With r2SCAN, we obtain for the (1 0 -2) surface of monoclinic MoO2 a work function of 4.83 eV. When MoO2 (P21/c) is measured, the work function is 5.9 eV (photoemission spectroscopy).
Calculations on the (1 1 1) surface of TaV5C3 [C2/m, No. 12] with r2SCAN yield a work function of 4.27 eV.
With r2SCAN, we obtain for the (10-11) surface of LaCd2 [P6/mmm, No. 191] a work function of 3.37 eV.
Calculations on the (2 1 2) surface of Mn2FeOs [P4/mmm, No. 123] with r2SCAN yield a work function of 4.36 eV.
Calculations on the (1 0 2) surface of WSi2 [Pnma, No. 62] with r2SCAN yield a work function of 4.51 eV. Measurements on WSi2 (I4/mmm) find a work function of 4.62 eV.
With r2SCAN+rVV10, we obtain for the (1 0 1) surface of RbCdInBi2 [P2_1/m, No. 11] a work function of 4.04 eV.
Calculations on the (1 1 0) surface of full-Heusler Mn2TiAl with r2SCAN yield a work function of 4.23 eV.
Calculations on the (0 1 0) surface of Sb [Imma, No. 74] with r2SCAN+D4 yield a work function of 4.21 eV. When Sb (R-3m) is measured, the work function is 4.56 eV (approximate, photoelectric threshold).
Calculations on the (10-17) surface of Y2Fe3Ru [R-3m, No. 166] with PBEsol yield a work function of 3.39 eV.
With r2SCAN, we obtain for the (10-11) surface of Nb3O [R-3c] a work function of 3.63 eV.
Calculations on the (103) surface of Nb3Al [P4/mmm] with r2SCAN yield a work function of 4.26 eV.
With r2SCAN, we obtain for the (2 1 1) surface of Co2B [I4/mcm, No. 140] a work function of 4.95 eV.